Q: What does r²SCAN give for neutral H_i in KAuI4 (potassium tetraiodoaurate(III)) (P21/c) (24-atom supercell)?
A: The largest host-atom relaxation distance is 0.554 Å.

Task: estimate the r²SCAN result for neutral Li_i in BaScIrO6 (P312) (27-atom supercell).
Answer: largest host-atom relaxation distance 0.169 Å

Task: estimate the r²SCAN result for a neutral vanadium interstitial in Zr3Ti3V4Si6 (Amm2) (32-atom supercell).
Answer: largest host-atom relaxation distance 0.344 Å

Task: estimate the r²SCAN result for neutral Li_i in InGa4P2As3 (I-4m2) (50-atom supercell).
Answer: largest host-atom relaxation distance 0.081 Å

Q: What does r²SCAN give for neutral In_i in Ti3Au2In (P4/mmm) (24-atom supercell)?
A: The largest host-atom relaxation distance is 2.636 Å.

Q: What does r²SCAN give for neutral N_i in WGeAs (C2/m) (36-atom supercell)?
A: The largest host-atom relaxation distance is 0.242 Å.

Q: What does HSE give for neutral V_O (site 2 of 4) in NaScAs2O7 (C2) (33-atom supercell)?
A: The largest host-atom relaxation distance is 0.455 Å.

Task: estimate the HSE result for a neutral Ta interstitial in VTaO4 (C2/m) (36-atom cell).
Answer: largest host-atom relaxation distance 0.786 Å

Task: estimate the r²SCAN result for neutral V_Ga (9-fold site) in Mg4LaGa3 (P4/mmm) (32-atom supercell).
Answer: largest host-atom relaxation distance 0.241 Å

Task: estimate the GGA-PBEsol result for neutral P_i in BaMnPF (P4/nmm) (32-atom supercell).
Answer: largest host-atom relaxation distance 0.447 Å

Task: estimate the GGA-PBEsol result for neutral Pd_i in KGdPdO3 (C2/m) (36-atom supercell).
Answer: largest host-atom relaxation distance 0.766 Å

Task: estimate the r²SCAN result for neutral Au_i in Ni6AuAg3In2 (P3m1) (36-atom supercell).
Answer: largest host-atom relaxation distance 0.620 Å

Q: What does r²SCAN give for a neutral Ga interstitial in Ga3AlPAs3 (Pc) (32-atom cell)?
A: The largest host-atom relaxation distance is 1.344 Å.

Q: What does GGA-PBEsol give for neutral Cs_i in CsMnBiCl6 (P312) (27-atom supercell)?
A: The largest host-atom relaxation distance is 0.578 Å.

Q: What does HSE give for neutral O_i in KHClI (Pm) (32-atom supercell)?
A: The largest host-atom relaxation distance is 1.317 Å.

Q: What does GGA-PBEsol give for a neutral Cu interstitial in IrCuB (Fdd2) (24-atom cell)?
A: The largest host-atom relaxation distance is 0.359 Å.